{"formula": "IrMn3", "sg": "Pm-3m, #221", "case": "(111)-oriented surface, 8.2 Å film", "xc": "v2-sregTM", "remark": "doubtful", "E_vac − EF [eV]": 5.24}
{"formula": "Zn2Hg2MgSe5", "sg": "I-4m2, #119", "case": "(100)-oriented surface, 4.2 Å film", "xc": "HISS", "computed lowest direct band-gap energy E_dir [eV]": 2.835}
{"formula": "Al4PAsSb2", "sg": "P3m1, #156", "case": "In dopant on an Al site (In_Al) (next to 1 As and 3 Sb), 1 in 36", "xc": "r2SCAN+D3(BJ)-ATM", "substitution energy E_sub [eV]": 0.48}
{"formula": "Na2AgPbCl6", "sg": "R3", "xc": "BEEF-vdW", "average DOS within approximately ±0.4 eV of the Fermi level [states/eV per atom]": 0.293}
{"formula": "Nb5Ta2", "sg": "I4/mmm, #139", "xc": "PBEsol", "average DOS within approximately ±0.2 eV of the Fermi level [states/eV per atom]": 1.478, "Voigt–Reuss–Hill shear modulus [GPa]": 37.07, "isotropic Young's modulus in the Voigt–Reuss–Hill (VRH) scheme [GPa]": 104.4, "second-order elastic constant C11 [GPa]": 270.8, "second-order elastic constant C12 [GPa]": 147.0, "second-order elastic constant C13 [GPa]": 148.6}
{"formula": "AuZrGe2", "sg": "P4/mmm, #123", "case": "neutral Zr vacancy (V_Zr), 32-atom cell, from the pure elements", "xc": "SG4", "remark": "doubtful: it includes the strain energy of another functional's geometry", "defect formation energy [eV]": 2.78}
{"formula": "SnTi3O8", "sg": "P2, #3", "case": "F dopant on an O site (F_O) (site 2 of 4), 1 in 32", "xc": "PBEsol", "substitution energy E_sub [eV]": -0.22}
{"formula": "TiRh2Ni", "sg": "P4/mmm", "xc": "HSE06", "average DOS within approximately ±0.4 eV of the Fermi level [states/eV per atom]": 0.607}